First-principles data

MACE-MPA-0 (machine-learned potential) run on HfNi2GaAs (100) surface [I4mm], 3.8 Å thick film finished: surface energy = 1.36 J m⁻²
revPBE run on Pb2TeS (11-20) surface [R-3m], 8.9 Å thick film (remark: doubtful: it includes the strain energy of another functional's geometry) finished: surface energy = 0.11 J m⁻²
PW91 run on KAgBr2 (10-10) surface [P-3m1], 14.7 Å thick film finished: surface energy = 0.14 J m⁻²
PBEsol run on CaCuAlSb2 (11-20) surface [P3m1], 4.4 Å thick film finished: surface energy = 0.49 J m⁻²
RPBE run on zirconium titanate (001) surface [P21], 15.4 Å thick film (remark: doubtful: it includes the strain energy of another functional's geometry) finished: surface energy = 2.01 J m⁻²
PBE run on HfZrSi4 (010) surface [Amm2], 3.7 Å thick film finished: surface energy = 1.87 J m⁻²
PBEsol run on GaAl3S6 (010) surface [Cm], 7.2 Å thick film finished: surface energy = 0.55 J m⁻²
RPBE run on marcasite FeTe2 [Pnnm], (110) surface, 11.9 Å film (remark: doubtful: it includes the strain energy of another functional's geometry) finished: surface energy = 0.68 J m⁻²
PBE run on RhCo [R-3m], (10-10) surface, 5.3 Å film finished: surface energy = 2.21 J m⁻²
r²SCAN run on HfNbCN (11-20) surface [R3m], 7.9 Å thick film (remark: doubtful: it includes the strain energy of another functional's geometry) finished: surface energy = 3.13 J m⁻²
PBEsol run on TiNbO4 [Cmmm], (010) surface, 3.4 Å film (remark: doubtful: it includes the strain energy of another functional's geometry) finished: surface energy = 1.08 J m⁻²
MACE-MPA-0 (machine-learned potential) run on WMn [Cmm2], (010) surface, 8.5 Å film finished: surface energy = 2.60 J m⁻²
PBEsol run on In4AlP4Sb (100) surface [I-4], 14.0 Å thick film finished: surface energy = 0.83 J m⁻²
PET-OMAD-S+D3(BJ) (machine-learned potential) run on Mg2ZnO3 (10-10) surface [P-3m1], 7.8 Å thick film finished: surface energy = 3.23 J m⁻²
AM05 run on CuNbO3 (11-20) surface [R-3c], 10.3 Å thick film (remark: doubtful: it includes the strain energy of another functional's geometry) finished: surface energy = 0.81 J m⁻²
RPBE run on Mn2Fe3 (001) surface [Fmmm], 9.9 Å thick film (remark: doubtful: it includes the strain energy of another functional's geometry) finished: surface energy = 2.61 J m⁻²